First-principles data

Formula & Space group & System & Functional & Remark & Result & expt. \\
\hline
C$_4$H$_{10}$Se & P1, no. 1 & +0.5% (010) biaxial strain & DD-r²SCANH & - & calculated smallest direct gap 6.613 eV & - \\
Ti$_5$Pb$_3$ & P6$_3$/mcm, no. 193 & +2.4% strain along the [0001] axis, no transverse cell relaxation & vdW-DF & - & DOS within ~0.4 eV of E$_F$ 1.106 states/eV per atom & - \\
Zr$_3$ZnIn$_2$ & P4/mmm, no. 123 & - & DFT-PBEsol & without LO-TO splitting & highest optical phonon frequency at Γ 197 1/cm & - \\
Pt$_4$BSi & C2/m, no. 12 & - & DFT-r2SCAN & - & cell parameter a 5.546 Å; cell parameter along the b axis 5.540 Å; unit cell dimension c 5.558 Å; density 15.99 g cm⁻³; ⟨d$_{NN}$⟩ 2.270 Å; lattice parameter β (conventional cell) 94.69 degrees & - \\
CuAgSb2O4 & P1 & - & GW (G0W0 from PBEsol) & - & calculated E$_g$ 2.14 eV & - \\
ordered ZnSe$_{0.2}$Te$_{0.8}$ & I$\bar{4}$, no. 82 & - & Stillinger-Weber (force field) & - & lowest zone-center optical phonon frequency (negative if imaginary) 82.37 1/cm & - \\
LuCoGaO$_4$ & Cm, no. 8 & P = 6 GPa & DFT-PBEsol & doubtful & m$_e$* 0.43 m_e & - \\
MgCd$_2$Y$_3$Au$_2$Ag & Ama2, no. 40 & - & TM & - & DOS within ~0.4 eV of E$_F$ 0.679 states/eV per atom & - \\
C$_{15}$H$_{15}$N$_3$O$_2$ & P$\bar{1}$, no. 2 & P = 3 GPa & vdW-DF-C09 & - & m$_e$* 2.10 m_e & - \\
GdOH & R$\bar{3}$m, no. 166 & +1.5% (0001) biaxial strain & DFT-PBEsol & - & magnetization M 2.33 Bohr magnetons per atom & - \\
SbInF$_6$ & R$\bar{3}$, no. 148 & -0.75% (0001) biaxial strain & sX-LDA & - & calculated smallest direct gap 4.663 eV & - \\
WCl6 & P-31m & - & r²SCAN+D3(BJ) & - & density 3.707 g cm⁻³; ⟨d$_{NN}$⟩ 2.291 Å; cell parameter a 6.051 Å; unit cell dimension c 5.602 Å; average distance from the W site to its 6 nearest neighbors 2.291 Å & WCl6 (hexagonal): density 3.52 g/cm³ (given as specific gravity) \\